DFT results

At the harmonic transition-state theory on rev-vdW-DF2 level, bond scission in SiH<sub>2</sub>* yielding SiH* + H* on Si-terminated HfSi(210) (axes chosen so that b < c < a) (remark: this method missed its lab check on barriers) shows a log10 of the forward rate constant in s⁻¹ (200 °C) of 7.9, a log10 of the forward rate constant in s⁻¹ (300 °C) of 8.9, a log10 of the forward rate constant in s⁻¹ (400 °C) of 9.6 and a log10 of the backward rate constant in s⁻¹ (300 °C, per site at unit coverages) of 11.1.
At the harmonic transition-state theory on rev-vdW-DF2 level, the reaction HiPr-amd* → iPr-amd* + H* on Al/Ni-terminated NiAl(110) (HiPr-amd: N,N'-diisopropylacetamidine, iPr-amd: N,N'-diisopropylacetamidinate) (remark: this method missed its lab check on barriers) shows a log10 of the forward rate constant in s⁻¹ (200 °C) of 7.7, a log10 of the forward rate constant in s⁻¹ (300 °C) of 8.5, a log10 of the forward rate constant in s⁻¹ (400 °C) of 9.1, a log10 of the backward rate constant in s⁻¹ (300 °C, per site at unit coverages) of 6.0 and a log10 of the reaction probability per collision from the gas (300 °C) of 0.0.
At the harmonic transition-state theory on rev-vdW-DF2 level, CH<sub>3</sub>CH(CH<sub>3</sub>)C(CH<sub>3</sub>)CH<sub>3</sub>* dissociation to CH<sub>3</sub>C(CH<sub>3</sub>)C(CH<sub>3</sub>)CH<sub>3</sub>* + H* at the (10-15) surface of ruthenium (remark: this method missed its lab check on barriers) shows a log10 of the forward rate constant in s⁻¹ (200 °C) of 13.0, a log10 of the forward rate constant in s⁻¹ (300 °C) of 13.1, a log10 of the forward rate constant in s⁻¹ (400 °C) of 13.1 and a log10 of the backward rate constant in s⁻¹ (300 °C, per site at unit coverages) of 5.6.
At the harmonic transition-state theory on r²SCAN+rVV10//rev-vdW-DF2 level, the fragmentation of surface-bound SiFCH<sub>3</sub> into surface-bound CH<sub>3</sub> and SiF on the Si-terminated (021) plane of C49-type TiSi<sub>2</sub> (a shortest, b longest) (remark: the same calculation in rev-vdW-DF2 missed its lab check on barriers) shows a log10 of the forward rate constant in s⁻¹ (200 °C) of -0.6, a log10 of the forward rate constant in s⁻¹ (300 °C) of 1.6, a log10 of the forward rate constant in s⁻¹ (400 °C) of 3.2 and a log10 of the backward rate constant in s⁻¹ (300 °C, per site at unit coverages) of -2.1.
At the harmonic transition-state theory on r²SCAN+rVV10//rev-vdW-DF2 level, *CH<sub>3</sub>CHCH → *CH<sub>3</sub>CCH + *H on the Ni/Si-terminated NiSi(111) facet (remark: the same calculation in rev-vdW-DF2 missed its lab check on barriers) shows a log10 of the forward rate constant in s⁻¹ (200 °C) of -0.1, a log10 of the forward rate constant in s⁻¹ (300 °C) of 2.2, a log10 of the forward rate constant in s⁻¹ (400 °C) of 3.9 and a log10 of the backward rate constant in s⁻¹ (300 °C, per site at unit coverages) of 1.1.
At the harmonic transition-state theory on optB88-vdW//rev-vdW-DF2 level, the reaction CH3C(C)CH* → CH3CCH* + C* on Al/Co-terminated CoAl(110) (remark: the same calculation in rev-vdW-DF2 missed its lab check on barriers) shows a log10 of the forward rate constant in s⁻¹ (200 °C) of 5.3, a log10 of the forward rate constant in s⁻¹ (300 °C) of 6.6, a log10 of the forward rate constant in s⁻¹ (400 °C) of 7.5 and a log10 of the backward rate constant in s⁻¹ (300 °C, per site at unit coverages) of 2.5.
According to harmonic transition-state theory on rev-vdW-DF2, the reaction MoOCl4* + H* → MoOCl3* + HCl* on Mo/N-terminated β-Mo2N(001) (remark: this method missed its lab check on barriers; probably too high; only an estimate, as no saddle converged) has a log10 of the forward rate constant in s⁻¹ (200 °C, per site at unit coverages) of 1.1, a log10 of the forward rate constant in s⁻¹ (300 °C, per site at unit coverages) of 3.5, a log10 of the forward rate constant in s⁻¹ (400 °C, per site at unit coverages) of 5.2 and a log10 of the backward rate constant in s⁻¹ (300 °C, per site at unit coverages) of 11.6.
According to harmonic transition-state theory on r²SCAN+rVV10//rev-vdW-DF2, the reaction Rh(MeCp)(chd)* → Rh(cyclo[CH2CHCHCHCHCH])(MeCp)* + H* on Rh(211) (chd: 1,3-cyclohexadiene) (remark: the same calculation in rev-vdW-DF2 missed its lab check on barriers; DFT didn't follow the whole path; the slab's lower magnetic state isn't used) has a log10 of the forward rate constant in s⁻¹ (200 °C) of 11.9, a log10 of the forward rate constant in s⁻¹ (300 °C) of 12.1, a log10 of the forward rate constant in s⁻¹ (400 °C) of 12.2 and a log10 of the reaction probability per collision from the gas (300 °C) of 0.0.
According to harmonic transition-state theory on RPBE//rev-vdW-DF2, the elementary step SiClI* + * → SiCl* + I* on NiSi<sub>2</sub>(111) with Si termination (remark: no saddle, as the path falls straight to the products) has a log10 of the forward rate constant in s⁻¹ (200 °C) of 12.6, a log10 of the forward rate constant in s⁻¹ (300 °C) of 12.6, a log10 of the forward rate constant in s⁻¹ (400 °C) of 12.5 and a log10 of the backward rate constant in s⁻¹ (300 °C, per site at unit coverages) of 10.6.
At the harmonic transition-state theory on RPBE//rev-vdW-DF2 level, HCOOH* dissociation to CHOH* + O* at the (0001) surface of cobalt (remark: the barrier may be far too high, as the path may not begin at the reactant's lowest pose) shows a log10 of the forward rate constant in s⁻¹ (200 °C) of 0.3, a log10 of the forward rate constant in s⁻¹ (300 °C) of 2.3, a log10 of the forward rate constant in s⁻¹ (400 °C) of 3.7, a log10 of the backward rate constant in s⁻¹ (300 °C, per site at unit coverages) of 4.9 and a log10 of the reaction probability per collision from the gas (300 °C) of -14.0.
At the harmonic transition-state theory on r²SCAN+rVV10//rev-vdW-DF2 level, the elementary step Al(CH<sub>3</sub>)<sub>3</sub>Cl* + * → Al(CH<sub>3</sub>)<sub>3</sub>* + Cl* on θ-CuAl<sub>2</sub>(001) with Al termination (remark: the same calculation in rev-vdW-DF2 missed its lab check on barriers; no saddle, as the path falls straight to the products) shows a log10 of the forward rate constant in s⁻¹ (200 °C) of 9.4, a log10 of the forward rate constant in s⁻¹ (300 °C) of 9.6, a log10 of the forward rate constant in s⁻¹ (400 °C) of 9.7 and a log10 of the backward rate constant in s⁻¹ (300 °C, per site at unit coverages) of 7.7.
At the harmonic transition-state theory on optB88-vdW//rev-vdW-DF2 level, the reaction C2H4* → CH2CH* + H* on Mo(111) (remark: the same calculation in rev-vdW-DF2 missed its lab check on barriers) shows a log10 of the forward rate constant in s⁻¹ (200 °C) of 6.2, a log10 of the forward rate constant in s⁻¹ (300 °C) of 7.4, a log10 of the forward rate constant in s⁻¹ (400 °C) of 8.2, a log10 of the backward rate constant in s⁻¹ (300 °C, per site at unit coverages) of 5.7 and a log10 of the reaction probability per collision from the gas (300 °C) of 0.0.
At the harmonic transition-state theory on r²SCAN+rVV10//rev-vdW-DF2 level, the decomposition Al(CH<sub>3</sub>)ClI* → Al(CH<sub>3</sub>)Cl* + I* over Al-terminated γ-TiAl(110) (remark: the same calculation in rev-vdW-DF2 missed its lab check on barriers; the slab's lower magnetic state isn't used) shows a log10 of the forward rate constant in s⁻¹ (200 °C) of 12.0, a log10 of the forward rate constant in s⁻¹ (300 °C) of 12.0, a log10 of the forward rate constant in s⁻¹ (400 °C) of 12.1, a log10 of the backward rate constant in s⁻¹ (300 °C, per site at unit coverages) of 11.9 and a log10 of the reaction probability per collision from the gas (300 °C) of 0.0.
According to harmonic transition-state theory on RPBE//rev-vdW-DF2, the surface reaction TiBr<sub>4</sub>* + AlI<sub>2</sub>* ⟶ AlBrI<sub>2</sub>* + TiBr<sub>3</sub>* on the Al-terminated Al<sub>3</sub>Ti(110) slab (remark: the program warned about an electronic state; further bonds break past the saddle) has a log10 of the forward rate constant in s⁻¹ (200 °C, per site at unit coverages) of 8.4, a log10 of the forward rate constant in s⁻¹ (300 °C, per site at unit coverages) of 9.2, a log10 of the forward rate constant in s⁻¹ (400 °C, per site at unit coverages) of 9.7 and a log10 of the backward rate constant in s⁻¹ (300 °C, per site at unit coverages) of 9.2.
According to harmonic transition-state theory on optB88-vdW//rev-vdW-DF2, the surface reaction CCHCO_ads → CHC_ads + CO_ads over Ir(211) (remark: the same calculation in rev-vdW-DF2 missed its lab check on barriers) has a log10 of the forward rate constant in s⁻¹ (200 °C) of 9.5, a log10 of the forward rate constant in s⁻¹ (300 °C) of 10.2, a log10 of the forward rate constant in s⁻¹ (400 °C) of 10.7 and a log10 of the backward rate constant in s⁻¹ (300 °C, per site at unit coverages) of -2.3.
At the harmonic transition-state theory on RPBE//rev-vdW-DF2 level, the reaction Ir(C2H4)(CO)3* → Ir(CO)3* + C2H4* on Al/Ir-terminated IrAl(110) (remark: the barrier may be too low, as DFT didn't follow the whole path; the barrier may be far too high, as the path may not begin at the reactant's lowest pose) shows a log10 of the forward rate constant in s⁻¹ (200 °C) of 7.9, a log10 of the forward rate constant in s⁻¹ (300 °C) of 9.0, a log10 of the forward rate constant in s⁻¹ (400 °C) of 9.7 and a log10 of the backward rate constant in s⁻¹ (300 °C, per site at unit coverages) of 3.5.
According to harmonic transition-state theory on r²SCAN+rVV10//rev-vdW-DF2, the reaction HI* → H* + I* on Si-terminated TiSi(210) (axes b < c < a) (remark: the same calculation in rev-vdW-DF2 missed its lab check on barriers; the saddle is mainly another motion than the bond's breaking) has a log10 of the forward rate constant in s⁻¹ (200 °C) of 11.9, a log10 of the forward rate constant in s⁻¹ (300 °C) of 12.1, a log10 of the forward rate constant in s⁻¹ (400 °C) of 12.3, a log10 of the backward rate constant in s⁻¹ (300 °C, per site at unit coverages) of 2.2 and a log10 of the reaction probability per collision from the gas (300 °C) of 0.0.
At the harmonic transition-state theory on optB88-vdW//rev-vdW-DF2 level, the reaction CH3NH* → CH3* + NH* on Si-terminated NbSi2(10-12) (remark: the same calculation in rev-vdW-DF2 missed its lab check on barriers; the surface itself rearranges) shows a log10 of the forward rate constant in s⁻¹ (200 °C) of -7.8, a log10 of the forward rate constant in s⁻¹ (300 °C) of -4.0, a log10 of the forward rate constant in s⁻¹ (400 °C) of -1.3 and a log10 of the backward rate constant in s⁻¹ (300 °C, per site at unit coverages) of -11.4.
According to harmonic transition-state theory on optB88-vdW//rev-vdW-DF2, the elementary step SiBr<sub>2</sub>Cl* + * → SiBr<sub>2</sub>* + Cl* on Mo<sub>3</sub>Si(110) with Si termination (remark: the same calculation in rev-vdW-DF2 missed its lab check on barriers) has a log10 of the forward rate constant in s⁻¹ (200 °C) of 8.3, a log10 of the forward rate constant in s⁻¹ (300 °C) of 9.1, a log10 of the forward rate constant in s⁻¹ (400 °C) of 9.6 and a log10 of the backward rate constant in s⁻¹ (300 °C, per site at unit coverages) of 11.0.
According to harmonic transition-state theory on r²SCAN+rVV10//rev-vdW-DF2, loss of one F atom from adsorbed SiClF<sub>2</sub> to the surface, forming SiClF* and F*, on Si-terminated WSi<sub>2</sub>(112) in the tetragonal phase (remark: the same calculation in rev-vdW-DF2 missed its lab check on barriers; the surface itself rearranges) has a log10 of the forward rate constant in s⁻¹ (200 °C) of 8.9, a log10 of the forward rate constant in s⁻¹ (300 °C) of 9.5, a log10 of the forward rate constant in s⁻¹ (400 °C) of 9.9 and a log10 of the backward rate constant in s⁻¹ (300 °C, per site at unit coverages) of 7.5.
At the harmonic transition-state theory on RPBE//rev-vdW-DF2 level, the reaction HMe-amd* → Me-amd* + H* on Co/Si-terminated CoSi(100) (HMe-amd: N,N'-dimethylacetamidine, Me-amd: N,N'-dimethylacetamidinate) shows a log10 of the forward rate constant in s⁻¹ (200 °C) of 10.8, a log10 of the forward rate constant in s⁻¹ (300 °C) of 11.4, a log10 of the forward rate constant in s⁻¹ (400 °C) of 11.8, a log10 of the backward rate constant in s⁻¹ (300 °C, per site at unit coverages) of 3.5 and a log10 of the reaction probability per collision from the gas (300 °C) of -5.4.
According to harmonic transition-state theory on optB88-vdW//rev-vdW-DF2, Mo(CO)<sub>2</sub>* dissociation to Mo(CO)* and CO* on the silicon-terminated hexagonal MoSi<sub>2</sub>(10-11) surface (remark: the same calculation in rev-vdW-DF2 missed its lab check on barriers; the surface itself rearranges; only an estimate, as no saddle converged) has a log10 of the forward rate constant in s⁻¹ (200 °C) of 4.6, a log10 of the forward rate constant in s⁻¹ (300 °C) of 6.0 and a log10 of the forward rate constant in s⁻¹ (400 °C) of 7.0.
At the harmonic transition-state theory on rev-vdW-DF2 level, the elementary step AlHBr* + * → AlBr* + H* on Al<sub>3</sub>Ta(110) with Al termination (remark: this method missed its lab check on barriers) shows a log10 of the forward rate constant in s⁻¹ (200 °C) of 7.0, a log10 of the forward rate constant in s⁻¹ (300 °C) of 8.1 and a log10 of the forward rate constant in s⁻¹ (400 °C) of 8.9.
At the harmonic transition-state theory on optB88-vdW//rev-vdW-DF2 level, the reaction NiI* → Ni* + I* on Ni(111) (remark: the same calculation in rev-vdW-DF2 missed its lab check on barriers) shows a log10 of the forward rate constant in s⁻¹ (200 °C) of 10.9, a log10 of the forward rate constant in s⁻¹ (300 °C) of 11.1, a log10 of the forward rate constant in s⁻¹ (400 °C) of 11.3 and a log10 of the backward rate constant in s⁻¹ (300 °C, per site at unit coverages) of 11.7.